Calculated properties

Within RPBE//rev-vdW-DF2, the reaction Co(acac)3(g) + 1/3 Si3H8(g) → CoSi(s) + 9/4 CH3CHCHC(CH3)O(g) + 15/4 CO(g) + 17/6 H2(g) (acac: acetylacetonate) (remark: this method missed its lab check, putting depositions too far uphill) is found to have a reaction energy from total electronic energies of 3.29 eV, a Gibbs free energy change at 200 °C for gaseous reactants and products each at 1 bar of -2.99 eV, a Gibbs free energy change at 300 °C for gaseous reactants and products each at 1 bar of -4.13 eV and a Gibbs free energy change at 400 °C for gaseous reactants and products each at 1 bar of -5.27 eV.
Within optB88-vdW//rev-vdW-DF2, Ru(cyclo[CCH2CH2CHCHCH2CH2CH])(CO)3* on the Ru(0001) surface (remark: the same calculation in rev-vdW-DF2 missed its lab check; a ligand is bound by another atom than usual) is found to have an energy of formation from Ru(s), CH4(g), H2O(g) and H2(g) of 10.00 eV.
Within scalar-relativistic r²SCAN, an isolated neutral Pd–Cs atom pair (vs. E_cm, classical scattering on the repulsive part of V(r), lowest state found) (remark: not checked against measurements) is found to have a momentum transfer cross-section σ_mt at a collision energy of 100 eV of 5.30 Å², a momentum transfer cross-section σ_mt at a collision energy of 300 eV of 3.54 Å², a momentum transfer cross-section σ_mt at a collision energy of 1000 eV of 2.03 Å² and a momentum transfer cross-section σ_mt at a collision energy of 3000 eV of 1.10 Å².
the second transition state in the aqueous cleavage of the Ge-Ge bond of GeH2(GeH3)-GeH3 (a cluster model of germanium) by NH2O⁻ (3 further explicit waters, etchant at 1 mol/L, direct path with no adduct; at this point: H transfer) was studied in ωB97M-V/SMD//B3LYP-D4, where its q_IAO(central Ge) equals 0.68 e and its intrinsic atomic orbital (IAO) charge of the departing germanium equals -0.02 e.
Ge2H6 adsorbed on clean p(2×2)-reconstructed Si0.5Ge0.5(100) surface with asymmetric dimers (surface cell area 1.22 nm²) was studied in optB88-vdW//r²SCAN+rVV10 (remark: not checked against measurements; one random arrangement of the alloy), where its adsorption energy of the intact molecule, negative when bound equals -0.69 eV.
Within rev-vdW-DF2, an adatom of Na on free-standing monolayer 1T-PtSe2 (remark: depends on the cell's size; such values missed their lab check) is found to have a transition level ε(0/+1) measured from the VBM of 0.88 eV, a transition level ε(0/+1) measured down from the CBM of 0.42 eV, an ε(+1/0) vs. vacuum of -4.98 eV, a transition level ε(-1/0) measured from the VBM of 1.60 eV, a transition level ε(-1/0) measured down from the CBM of -0.29 eV and an ε(0/-1) vs. vacuum of -4.27 eV.
interstitial C at the Σ11 (113)[1-10] symmetric tilt grain boundary in L12 Al3Sc (1.81 solute atoms per nm²) was studied in r²SCAN, where its shortest C-Al contact equals 2.04 angstrom, its shortest C-Sc contact equals 2.21 angstrom, its Bader partial charge on the C solute equals -3.23 e and its grain boundary expansion relative to the clean boundary, measured along the boundary normal equals 0.11 angstrom.
Within r²SCAN+rVV10//rev-vdW-DF2, the elementary step CHCHC* → CHC* + CH* on the Ru/Si-terminated (110) surface of RuSi in the CsCl structure type (remark: the same calculation in rev-vdW-DF2 missed its lab check) is found to have an activation barrier relative to the adsorbed reactant of 1.50 eV.